[binary-encounter-Bethe (BEB) theory on Hartree-Fock orbitals with an ωB97M-V threshold] gaseous TaClBr, name: bromochlorotantalum (remark: not checked against measurements; Hartree-Fock's electronic state may differ from DFT's; a ground state's spin is unsure): σ_ion (total, electron impact, 8 eV) = 0.000511 Å², σ_ion (total, electron impact, 10 eV) = 0.680 Å², σ_ion (total, electron impact, 12 eV) = 1.37 Å², σ_ion (total, electron impact, 15 eV) = 3.42 Å², σ_ion (total, electron impact, 20 eV) = 6.67 Å², σ_ion (total, electron impact, 30 eV) = 10.3 Å²
[binary-encounter-Bethe (BEB) theory on Hartree-Fock orbitals with an ωB97M-V threshold] gaseous WF(OH), name: fluoro(hydroxo)tungsten (remark: not checked against measurements; Hartree-Fock's electronic state may differ from DFT's; a ground state's spin is unsure): σ_ion (total, electron impact, 8 eV) = 0.0105 Å², σ_ion (total, electron impact, 10 eV) = 0.380 Å², σ_ion (total, electron impact, 12 eV) = 0.920 Å², σ_ion (total, electron impact, 15 eV) = 1.73 Å², σ_ion (total, electron impact, 20 eV) = 3.14 Å², σ_ion (total, electron impact, 30 eV) = 5.27 Å²